DFT results

BaYZrPdAu [#139]; DFT (r2SCAN); formation energy: -0.65 eV/atom
gallium titanium oxide GaTiO3 [#11]; r2SCAN+U; formation energy: -2.56 eV/atom
rhodium oxide Rh4O3 [#115]; DFT (r2SCAN); formation energy: -0.55 eV/atom
gallium hafnium nitride GaHfN [#28], non-spin-polarized; DFT (r2SCAN); formation energy: -1.22 eV/atom
Mg2AsBr [#122]; hybrid DFT (HSE06); formation energy: -0.92 eV/atom
Mn2PtN [P63/mmc]; DFT (r2SCAN); formation energy: -0.60 eV/atom
tantalum iridium silicide TaIrSi [#62]; r2SCAN+rVV10; formation energy: -0.88 eV/atom
sodium lanthanum rhenium oxide NaLaRe2O6 [#26]; hybrid DFT (HSE06); formation energy: -2.05 eV/atom
cadmium molybdenum telluride CdMoTe2 [#8]; r2SCAN+rVV10; formation energy: -0.32 eV/atom
niobium manganese boride Nb2MnB4 [#71]; DFT (r2SCAN); formation energy: -0.56 eV/atom
lanthanum ruthenium vanadium oxide LaRu3V2O14 [#5]; r2SCAN+U; formation energy: -1.89 eV/atom
Pr-Ni compound PrNi3 [#166]; DFT (r2SCAN); formation energy: -0.24 eV/atom
ErZrSbO5 [#15]; r2SCAN+rVV10; formation energy: -3.15 eV/atom
Nb3C3Sb [#8]; DFT (r2SCAN); formation energy: -0.08 eV/atom
palladium rhodium selenide Pd7RhSe8 [#81]; DFT (r2SCAN); formation energy: -0.35 eV/atom
MnWSiS6 [#156]; r2SCAN+rVV10; formation energy: -0.78 eV/atom